Q: What does DFT-r2SCAN give for ZrGa3 (space group Pm-3m)?
A: The formation energy is -0.48 eV/atom.

Task: estimate the DFT-r2SCAN result for Y6Ag4Hg3O14 (space group P63/m).
Answer: volume 17.4 Å³ per atom